First-principles data

Co₃(CO)₉Se (solid) (molecular crystal, space group P-1, Z = 2 in the primitive cell) was studied in rev-vdW-DF2, where its mean r(Co–C) equals 1.781 Å, its mean r(Co–Se) equals 2.286 Å, its mean bridged Co-Co distance equals 2.647 Å, its closest intermolecular O···O contact equals 2.86 Å, its closest intermolecular C···C contact equals 3.43 Å and its minimum intermolecular O–C distance equals 3.18 Å.